formula; space group; method; result
ZnInGaS4; I-4; r2SCAN; "percent change in lattice parameter a per 1% change in volume 0.38; percent c-axis strain at 1% volumetric strain 0.24"
CoGa2S4 (cobalt gallium sulfide); I-42m; r2SCAN; "Co root mean square displacement (1D RMSD) at 298 K 0.095 Å; Ga root mean square displacement (1D RMSD) at 298 K 0.092 Å; S root mean square displacement (1D RMSD) at 298 K 0.094 Å"
Ga3AlN4; P-43m; r2SCAN; "square root of the 1D mean-square displacement of N at 0 K 4.8 pm; square root of the 1D mean-square displacement of N at 300 K 6.0 pm; square root of the 1D mean-square displacement of Al at 0 K 4.2 pm; square root of the 1D mean-square displacement of Al at 300 K 5.6 pm; square root of the 1D mean-square displacement of Ga at 0 K 3.5 pm; square root of the 1D mean-square displacement of Ga at 300 K 5.6 pm"
ZnInGaSe4 (zinc indium gallium selenide); I-4; r²SCAN+rVV10; calculated energy band gap 1.7 eV